1. bcc Mo Σ11 (332)[11̄0] symmetric tilt grain boundary containing Sn, one solute per 0.93 nm² of boundary area: r2SCAN meta-GGA (remark: this method missed its lab check) segregation energy from a substitutional site in bulk Mo (negative if bound) (most stable site) -0.74 eV
2. interfacial Ti in the Mo(110)/Si₃N₄(0001) coincidence interface (beta polymorph of Si₃N₄), one impurity atom per 1.05 nm², near-coincidence match of 15:2 surface cells, in-plane rotation 19.5°, misfit accommodated by straining Si₃N₄ 3.6% and 1.5%: r2SCAN meta-GGA (remark: not checked against measurements; an idealized interface, with no sites tried inside the Si3N4) segregation energy from a substitutional site in bulk Mo (negative if bound) (most stable site) -0.66 eV